Computed values

Randomly distributed substitutional Zn on Co sites in cobalt disilicide (CoSi₂) (Fm-3m, no. 225) (defect-to-lattice-site ratio 5.8:100, corresponding to 17% of the cobalt positions) was studied in DFT-PBEsol, where its atomic RMSD from ideal lattice sites equals 0.10 Å and its ε_max, largest principal strain against the volume-matched perfect crystal, in any cell, ±2 pp equals 0.4 %. Randomly distributed substitutional Cu on Hf sites in hafnium(III) nitride (HfN) (Fm-3m, no. 225) (defect-to-lattice-site ratio 2.9:100, corresponding to 6% of the hafnium positions) was studied in DFT-PBEsol, where its atomic RMSD from ideal lattice sites equals 0.12 Å and its ε_max, largest principal strain against the volume-matched perfect crystal, in any cell, ±2 pp equals 0.1 %. Randomly distributed substitutional Ar on Ta sites in elemental tantalum (Ta) (Im-3m, no. 229) (6.0 for every 100 atomic sites of the perfect crystal) was studied in DFT-PBEsol (remark: many defects may have changed form on relaxing), where its atomic RMSD from ideal lattice sites equals 0.21 Å and its ε_max, largest principal strain against the volume-matched perfect crystal, in any cell, ±2 pp equals 0.4 %. Randomly distributed substitutional Ti on Mo sites in molybdenum (Mo) (Im-3m, no. 229) (6.0 for every 100 atomic sites of the perfect crystal) was studied in DFT-PBEsol, where its atomic RMSD from ideal lattice sites equals 0.01 Å and its ε_max, largest principal strain against the volume-matched perfect crystal, in any cell, ±2 pp equals 0.1 %.